- gas-phase reaction In(CH3)3 + H2O2 → In(CH3)2(OOH) + CH4: ωB97X-D3(BJ) length of the reacting In–C bond in the first reactant 2.15 Å, Mayer bond order (MBO) of the reactive In–C bond in the first reactant 1.03, q_Hirshfeld(In) in the first reactant 0.60 e, second reactant's reacting H–O bond length 0.97 Å, H–O Mayer bond order in the second reactant (reacting bond) 0.98